DFT results

| crystal | space group | functional | average Bader volume of Cs [Å³] | average Bader volume of Rb [Å³] | average Bader volume of F [Å³] |
|---|---|---|---|---|---|
| ordered Cs0.2Rb0.8F | #12 | DFT-r2SCAN | 34.8 | 26.6 | 18.3 |